{"compound": "Hf2TiC2N", "space_group": "P-3m1", "method": "r²SCAN", "remark": "doubtful: it includes the strain energy of another functional's geometry", "ΔE_f [eV per atom]": -1.45}